Simulation summary

formula	space group	functional	net spin moment [μB per atom]
ZrRhAs	F-43m, #216	r2SCAN	0.00
Ra2MgMoO6	P63mc, #186	r2SCAN	0.00
Tl2PdI2Cl4	I4/mmm, #139	r2SCAN+rVV10	0.00
NaVN2	C2/c, #15	r2SCAN+rVV10	0.00
CaMn3C4	P-43m, #215	r2SCAN	0.88
GdPdAl2	Cmcm, #63	r2SCAN	1.89
Sr3BiO3Cl3	Pnma, #62	r2SCAN+rVV10	0.00
thallium metaborate	P21, #4	r2SCAN+rVV10	0.00
Co3Rh	P63/mmc, #194	PBE	1.51
CeY2O5	Cm, #8	r2SCAN	0.00
Cr2NiB2	Immm, #71	r2SCAN	0.00
PdAu3Bi2	R-3m, #166	PBE	0.00